When Ca2ZrSnO6 (Amm2, no. 38) (fixed Ca2TiSnO6 cell) is calculated with DFT (PBE), the avg. NN distance rNN is 2.050 Å and the mean bond length between the Zr site and its 5 nearest neighbours is 2.006 Å.

When In2Al2PSbAs2 (C2, no. 5) (fixed In2Ga2PSbAs2 cell) is calculated with DFT (PBE), the avg. NN distance rNN is 2.511 Å and the mean bond length between the Al site and its 4 nearest neighbours is 2.521 Å.

We ran PBE+D3(BJ) on BeBr2 (Ibam) (+3% uniaxial strain along [001], other dimensions held) and found that its avg. NN distance rNN is 2.199 Å, its smallest first-neighbour distance of bromine is 2.199 Å and its largest Br–ligand distance in the first coordination shell is 2.199 Å.

When Cd2SbBr (P3m1) (on the lattice of Cd2AsBr) is calculated with DFT (PBEsol), the avg. NN distance rNN is 2.673 Å and the mean bond length between the Sb site and its 4 nearest neighbours is 2.626 Å.

We ran DFT (PBEsol) on BaSrTi2O6 (P4/mmm) (+1% uniaxial strain along [001], other dimensions held) and found that its avg. NN distance rNN is 2.127 Å, its smallest first-neighbour distance of strontium is 2.750 Å and its largest Sr–ligand distance in the first coordination shell is 2.784 Å.

We ran DFT (PBE) on Co3NiSi8 (C2/m) (+2% uniaxial strain along [100], other dimensions held) and found that its avg. NN distance rNN is 2.327 Å, its smallest first-neighbour distance of silicon is 2.321 Å and its largest Si–ligand distance in the first coordination shell is 2.378 Å.

When W3Mo4 (R3m, no. 160) (+1.5% uniaxial deformation along [0001], cell otherwise fixed) is calculated with DFT (PBEsol), the avg. NN distance rNN is 2.724 Å, the smallest first-neighbour distance of tungsten is 2.723 Å and the largest W–ligand distance in the first coordination shell is 2.764 Å.

When a 2D sheet of GeSnTe4 is calculated with DFT (PBEsol), the avg. NN distance rNN is 2.825 Å, the out-of-plane distance between the outermost atoms is 3.558 Å, the cell length a is 3.880 Å, the unit-cell parameter b is 6.820 Å and the mean bond length between the Te site and its 3 nearest neighbours is 2.857 Å.

When MgZnHf2O6 (R3, no. 146) is calculated with DFT (PBE) (remark: doubtful), the avg. NN distance rNN is 2.057 Å, the c lattice constant is 14.26 Å and the mean bond length between the Hf site and its 6 nearest neighbours is 2.112 Å.

We ran DFT (PBEsol) on rubidium hydrogen sulphate (P2_1/c, no. 14) (fixed CsHSO4 cell) and found that its avg. NN distance rNN is 1.561 Å and its mean bond length between the Rb site and its 12 nearest neighbours is 3.271 Å.

When VWS3Te (P3m1, no. 156) (fixed TaWS3Te cell) is calculated with PBE+D3(BJ), the avg. NN distance rNN is 2.456 Å and the mean bond length between the V site and its 6 nearest neighbours is 2.394 Å.

When MgGe3O4 (I4mm, no. 107) (fixed MgSn3O4 cell) is calculated with rev-vdW-DF2, the avg. NN distance rNN is 2.062 Å and the mean bond length between the Ge site and its 4 nearest neighbours is 2.138 Å.